Simulation summary

r2SCAN+rVV10 predicts that Y2Te2S (space group Ibam, no. 72) has a formation enthalpy of -1.87 eV per atom.

r2SCAN+U gives Ba2Co3F10 (space group C2/m, no. 12) a formation enthalpy of -3.11 eV per atom.

r²SCAN predicts that SrCaCu4Ge2 (space group P-6m2) has a formation enthalpy of -0.30 eV per atom.

r²SCAN gives Cu2InVSe4 (space group Ama2, no. 40) a formation enthalpy of -0.54 eV per atom.

r²SCAN predicts that HfPd6Zn (space group P4/mmm, no. 123) has a formation enthalpy of -0.63 eV per atom.

r2SCAN+rVV10 gives Rb2CuMnSe4 (space group Fddd, no. 70) a formation enthalpy of -0.85 eV per atom.

r²SCAN predicts that Ag2FeGeS4 (space group I-42m) has a formation enthalpy of -0.36 eV per atom.

r²SCAN gives Ni2MnS4 (space group Imma, no. 74) a formation enthalpy of -0.64 eV per atom.

r²SCAN predicts that NdPd2Si2 (space group I4/mmm, no. 139) has a formation enthalpy of -0.98 eV per atom.

r²SCAN gives CeIr2Si (space group I4_1/amd, no. 141) a formation enthalpy of -1.09 eV per atom.

r²SCAN gives CdSO3 (space group R-3, no. 148) a formation enthalpy of -1.35 eV per atom.

r2SCAN+U predicts that Rb2FeNpO6 (space group Fm-3m, no. 225) has a formation enthalpy of -2.28 eV per atom.

r2SCAN+rVV10 predicts that Cs2AgRuCl6 (space group P-3m1, no. 164) has a formation enthalpy of -1.46 eV per atom.

r²SCAN gives Mg3Zr12Ti (space group P4/mmm, no. 123) a formation enthalpy of 0.05 eV per atom.

r²SCAN gives ScMnNi (space group Imma) a formation enthalpy of -0.35 eV per atom.

r²SCAN gives BiInV2O8 (space group P-3m1) a formation enthalpy of -2.11 eV per atom.

r2SCAN+rVV10 gives Fr2PbS3 (space group C2/m, no. 12) a formation enthalpy of -0.90 eV per atom.

r²SCAN gives ZrCoB4 (space group Pbam) a formation enthalpy of -0.64 eV per atom.

r2SCAN+U+rVV10 gives K3VCl7 (space group Cm, no. 8) a formation enthalpy of -1.76 eV per atom.

r²SCAN predicts that Ti4Co2Zn5 (space group P2/m) has a formation enthalpy of -0.21 eV per atom.

r²SCAN gives Na2TlHgF8 (space group P-1, no. 2) a formation enthalpy of -2.12 eV per atom.

r2SCAN+rVV10 gives CsTlZn2Cl8 (space group R-3, no. 148) a formation enthalpy of -1.43 eV per atom.

r2SCAN+rVV10 predicts that K2ZnSn2Se6 (space group P4/ncc, no. 130) has a formation enthalpy of -0.86 eV per atom.

r²SCAN predicts that Mg2AsH (space group P2_1/m, no. 11) has a formation enthalpy of -0.53 eV per atom.